{"formula": "HfSiO₄", "sg": "I4₁/amd, #141", "case": "V_O–V_Hf center, charge -3, spin 1/2, about Cs symmetry, nucleus: Si with 3 O at 1.63 Å, with the most spin", "xc": "HSE06", "remark": "the isotropic part lacks core polarization", "isotropic HFCC of ²⁹Si [MHz]": -845, "b(²⁹Si) (A∥ = a + 2b) [MHz]": -53.1}
{"formula": "a-InGaZnO₄ with OH coverage of 6.9 nm⁻²", "case": "Cl atom (in Cl3Si; bonded to Si; one of 3 alike) of reacted SiCl4 (split into Cl3Si (on O) and Cl (on Ga)), adsorbate coverage of 0.86 per nm²", "xc": "HSE06 ΔSCF on r2SCAN+rVV10 geometries", "remark": "its lab check passed, but had no case like this; one small patch, and a learned potential made the glass; the surface is metastable, as it has a lower form; other products may be lower", "Cl 2p3/2 XPS peak position on a binding-energy scale zeroed at the adsorbate-free surface's vacuum level and calibrated with one measured line [eV]": 205.27}
{"formula": "Cu at the (101̄1)[12̄10] symmetric tilt grain boundary of hcp Ru", "case": "0.66 nm² per solute atom", "xc": "RPBE", "remark": "the same calculation in r2SCAN missed its lab check", "impurity segregation energy from substitutional solution in bulk ruthenium, energetically most favourable site (negative if bound) [eV]": -0.47}
{"formula": "HfO₂ (polar orthorhombic, No. 29) doped with La and Nb on 3.12% and 3.12% of the cation sites respectively", "case": "stress-free, one SQS (Hf₃₀LaNbO₆₄), homogeneous switching, polar layers become spacers and spacers become polar", "xc": "LDA", "remark": "the same calculation in r2SCAN+rVV10 missed its lab check; another path to the same state is lower; real films switch at far lower fields", "E_c,int from the path's maximum slope, forward direction [MV/cm]": 19.1, "backward intrinsic coercive field (maximum-slope estimate from the switching path) [MV/cm]": 19.6}
{"formula": "amorphous oxide of In and Ga in the atomic ratio 3:1", "case": "In atom (bonded to 5 O at 2.07 to 2.32 Å) (the lower in coupling of 2 such), pristine, quenched model 4", "xc": "r²SCAN", "remark": "such values missed their lab check, which had only other elements; a learned potential made the glass", "C_Q(¹¹⁵In) [MHz]": -208, "EFG tensor asymmetry": 0.61}
{"formula": "amorphous Ta2O5 with 4.7 OH per nm²", "case": "reaction OH* + BuPO3H2 → O2P(OH)Bu* + H2O (BuPO3H2 = butylphosphonic acid), 1.27 nm² cell", "xc": "r2SCAN+rVV10", "remark": "one patch of a glass that a learned potential made; the slab has a lower form", "Bader partial charge on the reacting H atom in the transition-state structure [e]": 0.67}
{"formula": "tetragonal (P42/nmc) ZrO2 with Gd on 12.5% of the cation sites and Nb on 12.5% of the cation sites", "case": "stress-free, one quasi-random Zr24Gd4Nb4O64 cell", "xc": "PBEsol", "remark": "the same calculation in r2SCAN+rVV10 missed its lab check", "energy relative to the polar orthorhombic Pca2_1 phase [meV per formula unit]": -26.0}
{"formula": "a shorted capacitor of tetragonal (P4mm) BaTiO3 (001) between V(001) electrodes", "case": "17 cation planes thick, ending in BaO, bcc V strained to fit the film, abrupt single-domain model, polarity named as it started", "xc": "LDA on r2SCAN+rVV10 geometries", "remark": "the same calculation in HSE06 missed its lab check; the electrode is strained by up to 5.9%; the film lost most of its polarization as it relaxed; carriers spilled into the film in r2SCAN+rVV10, so barriers and fields reflect a pinned band edge, not the interface; rough, as the potential in the film isn't linear", "electron Schottky barrier height with polarization pointing away from the interface [eV]": -0.46, "conduction-band offset from the electrode Fermi level (P toward the interface) [eV]": -0.48, "hole barrier height for polarization directed away from the interface [eV]": 2.17, "p-type Schottky barrier with polarisation pointing towards the interface [eV]": 2.19}
{"formula": "beta-Si₃N₄", "case": "point defect Bi_Si", "xc": "HSE06", "remark": "this method missed its lab check", "most positive stable charge state [e]": 1, "lowest charge state that is stable [e]": -3}
{"formula": "Ir(111) with a terrace F coverage of 1.0 nm⁻²", "case": "etch step *IrF + *F → IrF2(g) (the Ir is an adatom, and takes F from the terrace), surface unit cell of 1.02 nm²", "xc": "r2SCAN+rVV10", "remark": "not checked against measurements; the open-shell product is less sure", "overall energy barrier, desorption included (largest energy rise from any state to any later state) [eV]": 4.32}
{"formula": "P42/nmc-phase ZrO₂ whose cation sites are 12.5% Bi and whose O sites are 3.12% vacant, the vacancies compensating the dopant", "case": "no applied stress, one SQS realization with cell contents Zr₂₈Bi₄O₆₂", "xc": "r2SCAN+rVV10", "remark": "the tetragonal cell is distorted, and is tetragonal only on average", "mean Born dynamical charge of Bi [e]": 4.61, "mean Born dynamical charge of Zr [e]": 5.47, "mean Born dynamical charge of O [e]": -2.77}
{"formula": "otherwise H-saturated Ge(001)(2×1)", "case": "reaction C2H4(g) → C2H4* (addition to dangling bonds; one C atom bonds to each site) at the two atoms of one dimer (bare Ge and bare Ge), surface cell area 2.56 nm²", "xc": "transition-state theory on HSE06-D3(BJ)//r2SCAN+rVV10 with a ωB97M-V cluster correction", "remark": "r2SCAN+rVV10 missed its lab check on barriers", "log10 r (r in s⁻¹ per free site), from the gas phase at 1 Torr and 300 °C": 2.5, "log10 r (r in s⁻¹ per free site), from the gas phase at 1 Torr and 400 °C": 2.5, "log10 r (r in s⁻¹ per free site), from the gas phase at 1 Torr and 500 °C": 2.4, "common logarithm of the rate constant in s⁻¹ for the adsorbed reactant to cross the barrier at 300 °C": 7.8, "common logarithm of the rate constant in s⁻¹ for the adsorbed reactant to cross the barrier at 400 °C": 8.5, "common logarithm of the rate constant in s⁻¹ for the adsorbed reactant to cross the barrier at 500 °C": 9.0}